Simulation summary

## stannite CuZn₂GaSe₄
HSE06 results
lattice thermal conductivity along a at 300 K by the Boltzmann equation in HSE06: 8.12 W/(m K)
lattice thermal conductivity along b at 300 K by the Boltzmann equation in HSE06: 8.12 W/(m K)
lattice thermal conductivity along c at 300 K by the Boltzmann equation in HSE06: 9.26 W/(m K)
free path beyond which half of the heat is carried at 300 K by the Boltzmann equation in HSE06: 133.6 nm
mean lattice thermal conductivity with one isotope of each element at 300 K by the Boltzmann equation in HSE06: 8.63 W/(m K)
share of the heat-carrying phonons' scattering that is by four-phonon collisions at 300 K by the Boltzmann equation in HSE06: 12.9 %

## AuCl₂ (space group P-1)
r2SCAN+rVV10 results
shear modulus: 5 GPa
Young's modulus: 14 GPa

## Hf2ReAg (space group P4/mmm)
r2SCAN+rVV10 results
net moment: 0.00 μB per atom

## ScSbTe₃ (space group Pnma)
DD-RSH-CAM with spin-orbit coupling results
theoretical band gap: 0.99 eV